Task: estimate the r2SCAN+rVV10 result for (111)-oriented polar orthorhombic Hf₀.₅Zr₀.₅O₂ (space group Pca2_1) between short-circuited (0001)-oriented ruthenium electrodes (6 cation planes thick, ordered alloy, hcp Ru strained to fit the film, abrupt single-domain model, polarization counted from cubic fluorite, with V in place of all the outermost cations and 1/2 O added for each outermost cation at its top interface, polarized toward the top interface, at the interface that the polarization points away from) (remark: not checked against measurements; the film became distorted at an interface).
Answer: O(film)–Ru(electrode) contacts per unit interface area 11.0 per nm², shortest O(film)–Ru(electrode) distance 1.97 Å, ⟨d⟩ of O(film)–Ru(electrode) contacts 2.17 Å, Zr(film)–Ru(electrode) contacts per unit interface area 17.7 per nm², shortest Zr(film)–Ru(electrode) distance 2.98 Å and ⟨d⟩ of Zr(film)–Ru(electrode) contacts 3.46 Å